First-principles data

r2SCAN+rVV10 shifted to the HSE06 gap gives C$_{14}$H$_{12}$N$_2$O$_4$ (P$\bar{1}$) a photon energy at which the direct absorption coefficient reaches 1 μm⁻¹ of 3.63 eV, a calculated absorption threshold measured from the band-gap energy of 0.02 eV, a photon energy at which the direct absorption coefficient reaches 10 μm⁻¹ of 3.67 eV, an absorption coefficient at 589 nm from direct transitions of 0.00 per μm and a limiting efficiency of a 0.5-micrometre-thick solar cell based on the direct absorption spectrum of 0.8 %.
r2SCAN+rVV10 shifted to the HSE06 gap predicts that Br$_6$Cl$_2$Pb$_3$Sn (C2/m) has a photon energy at which the direct absorption coefficient reaches 1 μm⁻¹ of 3.00 eV, a calculated absorption threshold measured from the band-gap energy of 0.22 eV, a photon energy at which the direct absorption coefficient reaches 10 μm⁻¹ of 3.44 eV, an absorption coefficient at 589 nm from direct transitions of 0.00 per μm and a limiting efficiency of a 0.5-micrometre-thick solar cell based on the direct absorption spectrum of 4.1 %.
r2SCAN shifted to the HSE06 gap predicts that KMo$_2$O$_8$Tb (Pbcn) (remark: 4f levels left out) has a photon energy at which the direct absorption coefficient reaches 1 μm⁻¹ of 5.25 eV, a calculated absorption threshold measured from the band-gap energy of 0.24 eV, a photon energy at which the direct absorption coefficient reaches 10 μm⁻¹ of 5.48 eV, an absorption coefficient at 589 nm from direct transitions of 0.00 per μm and a limiting efficiency of a 0.5-micrometre-thick solar cell based on the direct absorption spectrum of 0.0 %.
r2SCAN shifted to the HSE06 gap gives F$_4$HgSr (P4/mmm) a photon energy at which the direct absorption coefficient reaches 1 μm⁻¹ of 5.34 eV, a calculated absorption threshold measured from the band-gap energy of 1.05 eV, a photon energy at which the direct absorption coefficient reaches 10 μm⁻¹ of 5.65 eV, an absorption coefficient at 589 nm from direct transitions of 0.00 per μm and a limiting efficiency of a 0.5-micrometre-thick solar cell based on the direct absorption spectrum of 0.0 %.
r2SCAN+rVV10 shifted to the HSE06 gap predicts that C$_{13}$H$_9$Fe$_2$NO$_6$S (P$\bar{1}$) has a photon energy at which the direct absorption coefficient reaches 1 μm⁻¹ of 3.36 eV, a calculated absorption threshold measured from the band-gap energy of 0.02 eV, a photon energy at which the direct absorption coefficient reaches 10 μm⁻¹ of 3.38 eV, an absorption coefficient at 589 nm from direct transitions of 0.00 per μm and a limiting efficiency of a 0.5-micrometre-thick solar cell based on the direct absorption spectrum of 1.9 %.
r2SCAN shifted to the HSE06 gap predicts that Ca2MgTeO6 (P21/c) has a photon energy at which the direct absorption coefficient reaches 1 μm⁻¹ of 5.57 eV, a calculated absorption threshold measured from the band-gap energy of 0.39 eV, a photon energy at which the direct absorption coefficient reaches 10 μm⁻¹ of 5.87 eV, an absorption coefficient at 589 nm from direct transitions of 0.00 per μm and a limiting efficiency of a 0.5-micrometre-thick solar cell based on the direct absorption spectrum of 0.0 %.
r2SCAN shifted to the HSE06 gap gives CsTm(SeO₃)Cl₂ (P2₁/c) (remark: 4f levels left out) a photon energy at which the direct absorption coefficient reaches 1 μm⁻¹ of 6.03 eV, a calculated absorption threshold measured from the band-gap energy of 0.05 eV, a photon energy at which the direct absorption coefficient reaches 10 μm⁻¹ of 6.42 eV, an absorption coefficient at 589 nm from direct transitions of 0.00 per μm and a limiting efficiency of a 0.5-micrometre-thick solar cell based on the direct absorption spectrum of 0.0 %.
r2SCAN shifted to the HSE06 gap gives PbCd2UO6 (R-3) a photon energy at which the direct absorption coefficient reaches 1 μm⁻¹ of 3.67 eV, a calculated absorption threshold measured from the band-gap energy of 0.60 eV, a photon energy at which the direct absorption coefficient reaches 10 μm⁻¹ of 3.81 eV, an absorption coefficient at 589 nm from direct transitions of 0.00 per μm and a limiting efficiency of a 0.5-micrometre-thick solar cell based on the direct absorption spectrum of 0.8 %.